Simulation summary

Formula; Space group; Case; Theory; Result
Ge2Si2C; Cm; neutral Ge vacancy (next to 1 C), 50-atom cell; r²SCAN; average DOS within approximately ±0.4 eV of the Fermi level 0.144 states/eV per atom
β1-Cu3Al; -; Pt-on-Al substitution (Pt_Al), substituted fraction x = 1/8; HSE06; average DOS within approximately ±0.4 eV of the Fermi level 0.209 states/eV per atom
K3Mn2O8; R-3m, No. 166; neutral missing Mn atom (v_Mn), 26 atoms per supercell; mBEEF; "average DOS within approximately ±0.4 eV of the Fermi level 0.357 states/eV per atom; spin polarisation near the Fermi level 23.53 %; total magnetic moment per cell 6.762 μB; largest on-site spin moment 1.396 μB"
Ti2NbAl3; Cmmm; In substituting for Al (next to 4 Al, 2 Nb and 6 Ti), 1 in 18; AM05; average DOS within approximately ±0.4 eV of the Fermi level 0.696 states/eV per atom
Ni2AuInSb; P3m1; -; LDA; average DOS within approximately ±0.4 eV of the Fermi level 0.454 states/eV per atom
C15 NbCr2; Fd-3m; Sb substituting for Cr, 1 in 16; BLYP; average DOS within approximately ±0.4 eV of the Fermi level 1.084 states/eV per atom
MoNi9Ga2; P4/mmm, No. 123; neutral missing Mo atom (v_Mo), 48 atoms per supercell; r²SCAN; "average DOS within approximately ±0.4 eV of the Fermi level 0.689 states/eV per atom; spin polarisation near the Fermi level -28.49 %; total magnetic moment per cell 4.855 μB; largest on-site spin moment 0.268 μB"
CaRh2; Fd-3m; -; PBEsol; average DOS within approximately ±0.4 eV of the Fermi level 1.111 states/eV per atom
AuCu3; Pmmm; neutral Au vacancy, 32-atom cell; vdW-DF-C09; average DOS within approximately ±0.4 eV of the Fermi level 0.292 states/eV per atom
V2AuS4; Imm2, No. 44; -; LDA; average DOS within approximately ±0.4 eV of the Fermi level 0.609 states/eV per atom
Sc4BiS2; P2_1/m, No. 11; Pb-on-Bi substitution (Pb_Bi), substituted fraction x = 1/4; HSE12; average DOS within approximately ±0.4 eV of the Fermi level 0.361 states/eV per atom
PdAuBi4; P2_1/c, No. 14; -; r²SCAN+SOC; average DOS within approximately ±0.4 eV of the Fermi level 0.447 states/eV per atom
TiIrO4; Pmn2_1, No. 31; -; OFR2; average DOS within approximately ±0.4 eV of the Fermi level 0.320 states/eV per atom
L10 AuCu; -; Sb-on-Cu substitution (Sb_Cu), substituted fraction x = 1/16; PBEsol; average DOS within approximately ±0.4 eV of the Fermi level 0.303 states/eV per atom
Hf2MoPt; P4/mmm, No. 123; -; PBEsol; average DOS within approximately ±0.4 eV of the Fermi level 0.645 states/eV per atom
Hf2Ge; I4/mcm, No. 140; La-on-Hf substitution (La_Hf), substituted fraction x = 1/16; HSE06; average DOS within approximately ±0.4 eV of the Fermi level 0.357 states/eV per atom
NiAs-type AlP; -; -; PBEsol; average DOS within approximately ±0.4 eV of the Fermi level 0.204 states/eV per atom
TaRuRh2; P4/mmm, No. 123; neutral interstitial H (H_i), 32 atoms per supercell; HSE06; average DOS within approximately ±0.4 eV of the Fermi level 0.447 states/eV per atom
Ti4RuNi3Si4; Pm; neutral Ru-on-Ti antisite (site 1 of 4), 24-atom cell; PBEsol; average DOS within approximately ±0.4 eV of the Fermi level 0.670 states/eV per atom
CaPt6B2; P-31m, No. 162; neutral missing B atom (v_B), 27 atoms per supercell; r²SCAN+SOC; average DOS within approximately ±0.4 eV of the Fermi level 0.369 states/eV per atom
6R-TaS2; -; Li-on-Ta substitution (Li_Ta) (site 2 of 2), substituted fraction x = 1/8; LDA; average DOS within approximately ±0.4 eV of the Fermi level 0.469 states/eV per atom
AlB2-type TiB2; -; P-on-B substitution (P_B), substituted fraction x = 1/16; HSE06; average DOS within approximately ±0.4 eV of the Fermi level 0.191 states/eV per atom
In2Ga2N3As; P3m1; -; r²SCAN; average DOS within approximately ±0.4 eV of the Fermi level 0.064 states/eV per atom
YHfGe; P4/nmm, No. 129; -; r²SCAN+SOC; average DOS within approximately ±0.4 eV of the Fermi level 0.687 states/eV per atom
Ca5Au2Sn; Fmmm, No. 69; -; HSEsol; average DOS within approximately ±0.4 eV of the Fermi level 0.466 states/eV per atom
HfPd6Al; P4/mmm, No. 123; neutral missing Al atom (v_Al), 32 atoms per supercell; optPBE-vdW; average DOS within approximately ±0.4 eV of the Fermi level 0.639 states/eV per atom
A15 Mo3Al; Pm-3n; Co substituting for Mo, 16.7% Co; PBEsol; "average DOS within approximately ±0.4 eV of the Fermi level 0.742 states/eV per atom; spin polarisation near the Fermi level 0.74 %; total magnetic moment per cell 0.578 μB; largest on-site spin moment 0.501 μB"
MgYAu2; P6_3/mmc, No. 194; Li-on-Mg substitution (Li_Mg), substituted fraction x = 1/8; LDA; average DOS within approximately ±0.4 eV of the Fermi level 0.538 states/eV per atom
BaNi3Zn2; P6/mmm; neutral Ne interstitial, 36-atom cell; PBEsol; average DOS within approximately ±0.4 eV of the Fermi level 0.487 states/eV per atom
BaMg4Ge3; P4/mmm; -; LDA; average DOS within approximately ±0.4 eV of the Fermi level 0.191 states/eV per atom
LaMn2Al2C; P4/mmm, No. 123; -; HSE06; "average DOS within approximately ±0.4 eV of the Fermi level 0.298 states/eV per atom; spin polarisation near the Fermi level 12.04 %; largest on-site spin moment 3.013 μB"
Zr3Pd3Zn2Al; Cm, No. 8; Ga-on-Zn substitution (Ga_Zn), substituted fraction x = 1/12; PBEsol; average DOS within approximately ±0.4 eV of the Fermi level 0.661 states/eV per atom